an intermetallic MnPdAl2(110) slab (P4/mmm) (8.0 Å film) was studied in DFT (LDA), where its density of states within about 0.2 eV of the Fermi energy equals 0.604 states/eV per atom, its degree of spin polarisation around EF equals -17.84 % and its largest on-site spin moment equals 2.631 μ_B. Ti2TaCo3 (P4/mmm) was studied in EAM (force field) (remark: doubtful: it relaxed to a cell whose proportions differ from the given one's by over 8%), where its GH equals 44.64 GPa, its E_VRH equals 121.4 GPa, its C11 equals 194.9 GPa, its C12 equals 88.45 GPa, its C13 equals 148.1 GPa and its C33 equals 180.8 GPa. P substituting for As in HfZrAs2S2 (C2) (1 in 10) was studied in DFT (PBEsol), where its density of states within about 0.4 eV of the Fermi energy equals 0.186 states/eV per atom. A sheet of Li2HOCl (P4mm) (2 layers) was studied in r2SCAN+D3(BJ) (remark: doubtful), where its E_vac − E_VBM equals 8.9 eV. Within SevenNet-l3i5 (machine-learned potential), the neutral O_i defect in ordered Hf2Se0.5S0.5 (P-6m2) (24-atom cell, from the pure elements) is found to have an E_form of -4.4 eV. The Pt_Au defect in intermetallic Ti3Ni2Au3 (P-62m) (1 in 9) was studied in DFT (PBEsol), where its density of states within about 0.4 eV of the Fermi energy equals 0.890 states/eV per atom. The neutral v_O defect (next to 1 V and 1 W) in vanadium niobium tungsten oxide VNbW2O10 (P4mm) (28-atom cell) was studied in HISS, where its theoretical energy separation between the highest filled and lowest empty states equals 1.371 eV, its total magnetization of the cell equals 2 μ_B and its largest on-site spin moment equals 1.679 μ_B. intermetallic SrAuAl6 (P4/mmm) was studied in DFT (r2SCAN), where its density of states within about 0.4 eV of the Fermi energy equals 0.223 states/eV per atom. The Al_B defect in V5BGe3 (P63/mcm) (1 in 4) was studied in DFT (r2SCAN), where its cell parameter a equals 7.342 Å, its unit-cell parameter c equals 4.957 Å, its average distance from the dopant site to its 6 nearest neighbors equals 2.393 Å and its relative change in mean atomic volume equals 2.161 %. Within DFT (LDA), a neutral Bi vacancy (site 3 of 3) in Bi2S3 (P-1) (30-atom cell) (remark: doubtful) is found to have a total magnetization of the cell of 0.332 μ_B and a largest on-site spin moment of 0.035 μ_B. Within DFT (r2SCAN), Pb4SnSeTe4 (R-3m) is found to have a cell parameter a of 4.546 Å and a unit-cell parameter c of 55.70 Å. the hafnium titanium telluride HfTi2Te6 (P-31m) was studied in r2SCAN+rVV10 (remark: doubtful: it includes the strain energy of another functional's geometry), where its formation energy per atom equals -0.9 eV atom⁻¹. Within DFT (r2SCAN), the (11-20) facet of magnesium yttrium rhodium antimonide MgYRh4Sb2 (R-3m) (4.4 Å film) is found to have a surface energy per unit area of 1.1 J m⁻². Within DFT (PBEsol), intermetallic RuCo2Ni3Al6 (I4mm) is found to have a density of states within about 0.4 eV of the Fermi energy of 0.517 states/eV per atom and a largest on-site spin moment of 0.000 μ_B. Within r2SCAN+SOC, Sc3GeTe2 (Fddd) is found to have a theoretical E_gap of 0.0 eV. A neutral Ge vacancy in Pd2Ge (I4/mmm) (24-atom cell) was studied in PBEsol+DMFT, where its highest long-lived on-site d-electron moment in the paramagnetic (PM) phase equals 0.016 μ_B and its maximum equal-time d-shell moment equals 0.754 μ_B. Within DFT (r2SCAN), an intermetallic Ca4Ag2ZnGa(11-20) slab (R-3m) (12.8 Å film) is found to have an avg. NN distance rNN of 3.076 Å, a film thickness t from the outermost nuclear positions of 10.60 Å and a closest atom–atom distance of 2.961 Å. Within r2SCAN+D3(BJ)-ATM, BaSr2Sc2O6 (I4/mmm) is found to have a formation energy per atom of -3.4 eV atom⁻¹. Within DFT (r2SCAN), the Ag_Mg defect (next to 4 Mg and 12 Zn) in intermetallic Mg3IrZn8 (P3m1) (1 in 9) is found to have a ΔE_sub of 0.0 eV. The neutral V_Ga defect (site 2 of 2) in indium gallium aluminum phosphide In2Ga2Al3P7 (R3m) (42-atom cell) was studied in DFT (r2SCAN) (remark: doubtful: the moment doesn't fit the electron count, so bands are partly filled on this k-mesh), where its theoretical largest gap near EF equals 0.813 eV and its theoretical energy separation between the highest filled and lowest empty states equals 0.000 eV. Within PET-MAD-S 1.6 (machine-learned potential), an intermetallic Ag4Cu(110) slab (P4/mmm) (8.0 Å film) is found to have a surface energy per unit area of 1.1 J m⁻². Cr3Sn (Pm-3n) was studied in hybrid DFT (HSE06), where its theoretical E_gap equals 0.0 eV. Within DFT (PBEsol), a LaInOSe2(110) slab (Aem2) (7.9 Å film) is found to have an E_vac − E_VBM of 5.4 eV. The (110) surface of TiAgAl2 (P4mm) (4.2 Å film) was studied in MS-B86bl (remark: doubtful: it includes the strain energy of another functional's geometry), where its surface energy per unit area equals 1.3 J m⁻².